First-principles data

[r²SCAN] BaSrTiO4 [I4mm]: hull distance = 24 meV per atom, cohesive energy per atom = 6.13 eV atom⁻¹, ρ_calc = 5.52 g/cc
[r2SCAN+rVV10] potassium yttrium bismuth selenide (K4Y3BiSe8) [#166]: hull distance = 1 meV per atom, cohesive energy per atom = 4.33 eV atom⁻¹, ρ_calc = 4.54 g/cc, formation energy with SOC = -1.755 eV atom⁻¹